At the HISS level, the (110) surface of Sc5MnCu4 (space group P4/mmm) (9.0 Å film) shows a DOS within ~0.2 eV of E$_{F}$ of 0.573 states/eV per atom, a degree of spin polarisation around E$_{F}$ of 2.43 % and a maximum atom-resolved spin moment of 4.277 Bohr magnetons.
According to HSE06, the (10-10) surface of FeCo8Ni3 (space group P-31m) (3.7 Å film) (remark: doubtful: the run may have ended in a false, metastable or unconverged electronic or spin state) has a DOS within ~0.2 eV of E$_{F}$ of 0.214 states/eV per atom and a degree of spin polarisation around E$_{F}$ of -3.59 %.
According to GAM, the (110) IrV$_{3}$ surface (space group Fm$\bar{3}$m, cubic) (4.2 Å thick) has a DOS within ~0.2 eV of E$_{F}$ of 1.146 states/eV per atom.
At the HSE12 level, the (110) ZnAg$_{4}$Pd$_{5}$ surface (space group P4/mmm, tetragonal) (4.0 Å thick) shows a DOS within ~0.2 eV of E$_{F}$ of 0.182 states/eV per atom.
At the r2SCAN level, the (001) ZnAg$_{6}$Au$_{5}$ surface (space group Immm, orthorhombic) (18.1 Å thick) (remark: doubtful) shows a DOS within ~0.2 eV of E$_{F}$ of 0.285 states/eV per atom.
According to BLYP, the (100) GaLa$_{4}$Sb surface (space group C2/c, monoclinic) (12.3 Å thick) has a DOS within ~0.2 eV of E$_{F}$ of 1.512 states/eV per atom.
According to SG4, the (110) BiSnIn surface (space group F$\bar{4}$3m, cubic) (12.9 Å thick) has a DOS within ~0.2 eV of E$_{F}$ of 0.439 states/eV per atom.
According to PBEsol, the (010) Ag$_{3}$Ni$_{2}$PtO$_{6}$ surface (space group C2/m, monoclinic) (13.5 Å thick) has a DOS within ~0.2 eV of E$_{F}$ of 0.382 states/eV per atom, a degree of spin polarisation around E$_{F}$ of 82.56 % and a maximum atom-resolved spin moment of 1.253 Bohr magnetons.
According to LDA, the (010) V$_{3}$Se$_{4}$ surface (space group C2/m, monoclinic) (8.3 Å thick) (remark: not the ground state; doubtful) has a DOS within ~0.2 eV of E$_{F}$ of 0.660 states/eV per atom, a degree of spin polarisation around E$_{F}$ of 45.11 % and a maximum atom-resolved spin moment of 1.998 Bohr magnetons.
According to r2SCAN, the (001) Co$_{4}$Cr surface (space group I4/m, tetragonal) (3.4 Å thick) (remark: doubtful: the cells may be in different spin or electronic states, so their differences needn't come from the stated change) has a DOS within ~0.2 eV of E$_{F}$ of 0.769 states/eV per atom, a degree of spin polarisation around E$_{F}$ of -35.54 % and a maximum atom-resolved spin moment of 3.744 Bohr magnetons.
According to HISS, a (010) film of Hf5TaC6 (about 15 Å thick ({110} on the underlying cubic axes), with Si for the outermost C) has a DOS within ~0.2 eV of E$_{F}$ of 0.253 states/eV per atom.
At the HISS level, the (100) Al$_{3}$Ag surface (space group P4/nmm, tetragonal) (8.6 Å thick) shows a DOS within ~0.2 eV of E$_{F}$ of 0.347 states/eV per atom.
According to r2SCAN, the (100) AlRh$_{2}$Mg$_{2}$ surface (space group P4/mbm, tetragonal) (9.4 Å thick) has a DOS within ~0.2 eV of E$_{F}$ of 0.414 states/eV per atom.
At the r2SCAN level, the (11$\bar{2}$0) ZnCuOS surface (space group P3m1, trigonal) (10.0 Å thick) shows a DOS within ~0.2 eV of E$_{F}$ of 0.504 states/eV per atom.
According to PBEsol, the (110) Ni$_{4}$HfMg$_{3}$ surface (space group P4/mmm, tetragonal) (4.3 Å thick) has a DOS within ~0.2 eV of E$_{F}$ of 0.616 states/eV per atom.
According to PBEsol, a (101) film of Ag$_{4}$RuY$_{5}$ (approximately 10 Å thick, indexed in the ordered unit cell, with Zn on the outermost Ag sites) has a DOS within ~0.2 eV of E$_{F}$ of 0.886 states/eV per atom.